indium(II) telluride, sheet / r2SCAN / ionization potential 5.66 eV
stannic selenide, sheet, parallel-stacked bilayer, Se on top of Sn / HSE06@PBE / ionization potential 6.37 eV
BiSbSTe2, sheet, 180°-twisted bilayer, Te-on-Te stacking / HSE06 (remark: doubtful) / ionization potential 5.16 eV
MoSeTe, sheet / revPBE (remark: doubtful) / ionization potential 5.40 eV